Calculated properties

| formula | system | functional | remark | result |
|---|---|---|---|---|
| short-circuited Pt(111)/wurtzite Al0.86Sc0.14N(0001)/Pt(111) capacitor | 8 cation planes thick, ordered alloy with zigzag chains of the rarer cation, fcc Pt strained to fit the film, abrupt single-domain model, at the interface that the polarization points away from | r²SCAN+rVV10 | not checked against measurements | areal density of N(film)–Pt(electrode) contacts 11.5 per nm²; shortest N(film)–Pt(electrode) distance 2.07 Å; interatomic distance averaged over N(film)···Pt(electrode) contacts 2.13 Å; areal density of Sc(film)–Pt(electrode) contacts 6.6 per nm²; shortest Sc(film)–Pt(electrode) distance 2.70 Å; interatomic distance averaged over Sc(film)···Pt(electrode) contacts 3.28 Å |
| short-circuited Pt(111)/wurtzite GaN(0001)/Pt(111) capacitor | 8 cation planes thick, fcc Pt strained to fit the film, abrupt single-domain model, at the interface that the polarization points away from | r²SCAN+rVV10 | not checked against measurements | areal density of N(film)–Pt(electrode) contacts 11.4 per nm²; shortest N(film)–Pt(electrode) distance 2.12 Å; interatomic distance averaged over N(film)···Pt(electrode) contacts 2.12 Å; areal density of Ga(film)–Pt(electrode) contacts 3.8 per nm²; shortest Ga(film)–Pt(electrode) distance 2.77 Å; interatomic distance averaged over Ga(film)···Pt(electrode) contacts 2.77 Å |